Calculated properties

Al₂Sc in Fd3̄m, No. 227, freestanding 0.46-nm-diameter nanowire oriented along the [110] direction, wire stoichiometry Al₃Sc₂, 5 atoms in the 1D unit cell, temperature 300 K, axial current flow by DFT (r2SCAN) (remark: not checked against measurements; magnetic here, unlike the bulk, perhaps spuriously; gapped, so only thermal carriers conduct and the value is very unsure; a lower magnetic state may have been missed) -> Sharvin conductance 0.0027 G₀, Sharvin conductance per unit area 0.0013 ×10¹⁵ S/m², bulk-normalized ballistic conductance per area 0.0023, conductivity normalised by its bulk value at the same constant τ 0.0008